Compound & Symmetry & Functional & Work function [eV] \\
\hline
As5 Sc6 Te1 (101̄) surface & C2/m & r2SCAN+rVV10 & 3.9 \\